Simulation summary

Compound; System; Functional; Remark; Reaction energy (each species adsorbed separately) [eV]
Langmuir–Hinshelwood step acac(a) + NH₃(a) → Hacac(a) + NH₂(a) over Ru(0001); Hacac: acetylacetone (enol), acac: acetylacetonate; optB88-vdW//rev-vdW-DF2; not checked against measurements; 0.43